Computed values

Crystal; Space group; Case; Theory; Remark; Result
2H-aluminium nitride; -; Sb-on-Al substitution; HSE06; the host's gap may be too narrow; "transition level above valence band (+2/0) 3.22 eV; transition level below conduction band (+2/0) 2.37 eV"
monoclinic HfO2; P21/c; La on Hf's site, net spin 2 μB at charge +1 and 1 μB at charge 0; HSE06; "the same atoms are lower as another defect; the host itself traps this carrier about as well"; "transition level above valence band (+1/0) 0.37 eV; transition level below conduction band (+1/0) 5.35 eV"